Within r2SCAN+rVV10, a single Ti atom adsorbed on Cu(110) at a biaxial strain of −1.5% is found to have a shortest distance to an Cu atom at the transition state of the lowest-barrier hop of 2.39 angstrom, a transition-state height above the clean surface's topmost atom, for the lowest-barrier hop of 1.26 angstrom, a net atomic charge from Bader analysis at the saddle of the easiest hop of 1.05 e and an unsigned Hirshfeld spin moment of the adatom in the transition state for the easiest hop of 1.59 Bohr magnetons.